First-principles data

Al8GaIn3Y4 [I4/mmm] | LDA (remark: doubtful: it includes the strain energy of another functional's geometry) | mixing energy relative to YGaAl2 and YInAl2 in the P4/mmm structure 3.738 meV atom⁻¹